According to rev-vdW-DF2 with HSE06 band edges, Ru on Zn's site in MgZn3Se4 (space group P-43m) (an ordered alloy, with the pure elements as reservoirs) (remark: not checked against measurements) has a formation energy with the Fermi level at midgap of 3.65 eV and a ground-state defect charge for EF − EV = Eg/2 of 1 e.
At the hybrid DFT (HSE06) level, a substitutional Zr impurity at the Zn site in MgZn7Se8 (space group F-43m) (ordered alloy, 4b site with 4 Se nearest neighbors at an average distance of 2.47 Å, chemical potentials set to those of the pure elements) (remark: a hybrid suits this metal reservoir poorly; not checked against measurements) shows a formation energy with the Fermi level at midgap of 0.06 eV, a ground-state defect charge for EF − EV = Eg/2 of 2 e, a formation energy at the VBM for charge state +2 of -2.44 eV, a formation energy at the VBM for charge state +1 of -1.12 eV and a formation energy at the VBM for charge state 0 of 1.15 eV.